| Compound | Space group | Theory | DOS(EF) [per eV per atom] |
|---|---|---|---|
| intermetallic Ca5LaAu6 | Cmmm | DFT-r2SCAN | 0.65 |